DFT results

According to r2SCAN+rVV10, an MFM capacitor at 0 V (ferroelectric: tetragonal P4mm PbTiO3 (001), both electrodes: Au (001)) (17 cation planes, PbO-terminated, fcc Au strained to the film, abrupt single-domain model, at the interface the polarization points toward) (remark: not checked against measurements; the electrode is strained by up to 5.7%) has an areal density of contacts from the film's Pb to the electrode's Au of 6.6 per nm², a shortest length of contacts from the film's Pb to the electrode's Au of 2.81 Å and a mean length of contacts from the film's Pb to the electrode's Au of 2.81 Å.